{"compound": "Sc3Rh2Pt", "space_group": "P4/mmm", "system": "(101) face, 9.1 Å film", "method": "HSE12", "density of states N(E) averaged over approximately E_F ± 0.2 eV [states/eV per atom]": 0.246}
{"compound": "NbBSe", "space_group": "R-3m", "system": "sheet, 1 layer", "method": "r2SCAN+D3(BJ)", "density of states N(E) averaged over approximately E_F ± 0.2 eV [states/eV per atom]": 0.215}